First-principles data

Task: estimate the r²SCAN result for Ca2MgPd4Si3 (P-4m2).
Answer: ε$_{2}$ at 0.5 eV excluding the intraband (Drude) term 71, ε$_{2}$ at 0.75 eV excluding the intraband (Drude) term 51, ε$_{2}$ at 1 eV excluding the intraband (Drude) term 32, ε$_{2}$ at 1.25 eV excluding the intraband (Drude) term 21, ε$_{2}$ at 1.5 eV excluding the intraband (Drude) term 18 and ε$_{2}$ at 2 eV excluding the intraband (Drude) term 10

Q: What does r²SCAN give for Zr6C2N (P-31m)?
A: The ε$_{2}$ at 0.5 eV excluding the intraband (Drude) term is 26, the ε$_{2}$ at 0.75 eV excluding the intraband (Drude) term is 24, the ε$_{2}$ at 1 eV excluding the intraband (Drude) term is 25, the ε$_{2}$ at 1.25 eV excluding the intraband (Drude) term is 17, the ε$_{2}$ at 1.5 eV excluding the intraband (Drude) term is 15 and the ε$_{2}$ at 2 eV excluding the intraband (Drude) term is 13.

Task: estimate the r²SCAN result for LaY2Cu4Ge4 (Immm).
Answer: ε$_{2}$ at 0.5 eV excluding the intraband (Drude) term 41, ε$_{2}$ at 0.75 eV excluding the intraband (Drude) term 19, ε$_{2}$ at 1 eV excluding the intraband (Drude) term 13, ε$_{2}$ at 1.25 eV excluding the intraband (Drude) term 14, ε$_{2}$ at 1.5 eV excluding the intraband (Drude) term 18 and ε$_{2}$ at 2 eV excluding the intraband (Drude) term 16

Q: What does r²SCAN give for Ta$_{6}$Mo (C2/m, No. 12)?
A: The ε$_{2}$ at 3 eV excluding the intraband (Drude) term is 18 and the ε$_{2}$ at 5 eV excluding the intraband (Drude) term is 16.

Task: estimate the r²SCAN result for La$_{2}$MgPd$_{4}$P$_{3}$ (P$\bar{4}$m2, No. 115).
Answer: ε$_{2}$ at 0.5 eV excluding the intraband (Drude) term 49, ε$_{2}$ at 0.75 eV excluding the intraband (Drude) term 37, ε$_{2}$ at 1 eV excluding the intraband (Drude) term 22, ε$_{2}$ at 1.25 eV excluding the intraband (Drude) term 14, ε$_{2}$ at 1.5 eV excluding the intraband (Drude) term 13 and ε$_{2}$ at 2 eV excluding the intraband (Drude) term 13

Q: What does r²SCAN give for AgAu$_{7}$In$_{2}$Sb$_{2}$ (C2/m, No. 12)?
A: The ε$_{2}$ at 0.5 eV excluding the intraband (Drude) term is 144, the ε$_{2}$ at 0.75 eV excluding the intraband (Drude) term is 87, the ε$_{2}$ at 1 eV excluding the intraband (Drude) term is 54, the ε$_{2}$ at 1.25 eV excluding the intraband (Drude) term is 38, the ε$_{2}$ at 1.5 eV excluding the intraband (Drude) term is 27 and the ε$_{2}$ at 2 eV excluding the intraband (Drude) term is 13.

Task: estimate the r2SCAN+rVV10 result for Ba$_{2}$Pd$_{3}$SnSb$_{4}$ (P$\bar{4}$m2, No. 115).
Answer: ε$_{2}$ at 3 eV excluding the intraband (Drude) term 11 and ε$_{2}$ at 5 eV excluding the intraband (Drude) term 7.6

Task: estimate the r²SCAN result for Sr2MgZn3Al4 (P-4m2).
Answer: ε$_{2}$ at 0.5 eV excluding the intraband (Drude) term 40, ε$_{2}$ at 0.75 eV excluding the intraband (Drude) term 23, ε$_{2}$ at 1 eV excluding the intraband (Drude) term 17, ε$_{2}$ at 1.25 eV excluding the intraband (Drude) term 13, ε$_{2}$ at 1.5 eV excluding the intraband (Drude) term 15 and ε$_{2}$ at 2 eV excluding the intraband (Drude) term 22

Task: estimate the r²SCAN result for Ti$_{3}$Al (Pmmn, No. 59).
Answer: ε$_{2}$ at 3 eV excluding the intraband (Drude) term 16 and ε$_{2}$ at 5 eV excluding the intraband (Drude) term 5.9

Q: What does r²SCAN give for Ti5Ni4P4 (I4/m)?
A: The ε$_{2}$ at 3 eV excluding the intraband (Drude) term is 14 and the ε$_{2}$ at 5 eV excluding the intraband (Drude) term is 9.9.

Q: What does r²SCAN give for Sr$_{2}$IrIn$_{2}$ (C2/m, No. 12)?
A: The ε$_{2}$ at 0.5 eV excluding the intraband (Drude) term is 56, the ε$_{2}$ at 0.75 eV excluding the intraband (Drude) term is 42, the ε$_{2}$ at 1 eV excluding the intraband (Drude) term is 27, the ε$_{2}$ at 1.25 eV excluding the intraband (Drude) term is 16, the ε$_{2}$ at 1.5 eV excluding the intraband (Drude) term is 13 and the ε$_{2}$ at 2 eV excluding the intraband (Drude) term is 15.

Task: estimate the r²SCAN result for ordered Ba$_{0.5}$Ca$_{0.5}$CuSi (P$\bar{3}$m1, No. 164).
Answer: ε$_{2}$ at 0.5 eV excluding the intraband (Drude) term 14, ε$_{2}$ at 0.75 eV excluding the intraband (Drude) term 17, ε$_{2}$ at 1 eV excluding the intraband (Drude) term 24, ε$_{2}$ at 1.25 eV excluding the intraband (Drude) term 21, ε$_{2}$ at 1.5 eV excluding the intraband (Drude) term 16 and ε$_{2}$ at 2 eV excluding the intraband (Drude) term 9.4

Q: What does r2SCAN+rVV10 give for BaScSb (I4/mmm, No. 139)?
A: The ε$_{2}$ at 0.5 eV excluding the intraband (Drude) term is 19, the ε$_{2}$ at 0.75 eV excluding the intraband (Drude) term is 16, the ε$_{2}$ at 1 eV excluding the intraband (Drude) term is 11, the ε$_{2}$ at 1.25 eV excluding the intraband (Drude) term is 8.1, the ε$_{2}$ at 1.5 eV excluding the intraband (Drude) term is 6.4 and the ε$_{2}$ at 2 eV excluding the intraband (Drude) term is 8.3.

Task: estimate the r²SCAN result for Zr$_{5}$BSb$_{3}$ (P6$_{3}$/mcm, No. 193).
Answer: ε$_{2}$ at 0.5 eV excluding the intraband (Drude) term 73, ε$_{2}$ at 0.75 eV excluding the intraband (Drude) term 49, ε$_{2}$ at 1 eV excluding the intraband (Drude) term 41, ε$_{2}$ at 1.25 eV excluding the intraband (Drude) term 27, ε$_{2}$ at 1.5 eV excluding the intraband (Drude) term 23 and ε$_{2}$ at 2 eV excluding the intraband (Drude) term 20

Q: What does r²SCAN give for YCo$_{2}$BP (I4mm, No. 107)?
A: The ε$_{2}$ at 3 eV excluding the intraband (Drude) term is 10 and the ε$_{2}$ at 5 eV excluding the intraband (Drude) term is 9.4.

Task: estimate the r²SCAN result for Y2NiPd (Pmc21).
Answer: ε$_{2}$ at 3 eV excluding the intraband (Drude) term 11 and ε$_{2}$ at 5 eV excluding the intraband (Drude) term 6.6

Q: What does r²SCAN give for NbPdAl (I4mm, No. 107)?
A: The ε$_{2}$ at 3 eV excluding the intraband (Drude) term is 19 and the ε$_{2}$ at 5 eV excluding the intraband (Drude) term is 10.

Task: estimate the r²SCAN result for Pd$_{8}$Zn$_{2}$S (Immm, No. 71).
Answer: ε$_{2}$ at 3 eV excluding the intraband (Drude) term 12 and ε$_{2}$ at 5 eV excluding the intraband (Drude) term 5.4

Q: What does r²SCAN give for Sc$_{2}$CuAl$_{3}$ (P6$_{3}$/mmc, No. 194)?
A: The ε$_{2}$ at 0.5 eV excluding the intraband (Drude) term is 92, the ε$_{2}$ at 0.75 eV excluding the intraband (Drude) term is 49, the ε$_{2}$ at 1 eV excluding the intraband (Drude) term is 21, the ε$_{2}$ at 1.25 eV excluding the intraband (Drude) term is 18, the ε$_{2}$ at 1.5 eV excluding the intraband (Drude) term is 26 and the ε$_{2}$ at 2 eV excluding the intraband (Drude) term is 19.

Task: estimate the r²SCAN result for Zr3Ga (Pm-3n).
Answer: ε$_{2}$ at 3 eV excluding the intraband (Drude) term 12 and ε$_{2}$ at 5 eV excluding the intraband (Drude) term 7.2

Q: What does r²SCAN give for Ca$_{3}$Zn$_{2}$Ge$_{2}$ (C2/m, No. 12)?
A: The ε$_{2}$ at 3 eV excluding the intraband (Drude) term is 9.4 and the ε$_{2}$ at 5 eV excluding the intraband (Drude) term is 5.3.

Q: What does r²SCAN give for YbRu$_{2}$Si$_{2}$ (I4/mmm, No. 139)?
A: The ε$_{2}$ at 3 eV excluding the intraband (Drude) term is 9.8 and the ε$_{2}$ at 5 eV excluding the intraband (Drude) term is 7.8.

Task: estimate the r2SCAN+rVV10 result for Ba4ZnIn (P4/mmm).
Answer: ε$_{2}$ at 3 eV excluding the intraband (Drude) term 5.1 and ε$_{2}$ at 5 eV excluding the intraband (Drude) term 2.8

Q: What does r²SCAN give for Ca$_{2}$AuZn$_{4}$Ge$_{3}$ (P$\bar{4}$m2, No. 115)?
A: The ε$_{2}$ at 0.5 eV excluding the intraband (Drude) term is 27, the ε$_{2}$ at 0.75 eV excluding the intraband (Drude) term is 17, the ε$_{2}$ at 1 eV excluding the intraband (Drude) term is 22, the ε$_{2}$ at 1.25 eV excluding the intraband (Drude) term is 14, the ε$_{2}$ at 1.5 eV excluding the intraband (Drude) term is 17 and the ε$_{2}$ at 2 eV excluding the intraband (Drude) term is 16.